At the r²SCAN level, NiPdAl2 (Fm-3m, #225) shows an average volume per atom of 13 Å^3/atom.
At the r²SCAN+rVV10 level, K3Y4Te8 (R-3m, #166) shows a volumetric mass density of 4.71 g/cm³, an energy above the convex hull of competing phases of 65 meV atom⁻¹, a cohesive energy of 4.23 eV/atom and a DOS(EF) of 0.28 per eV per atom.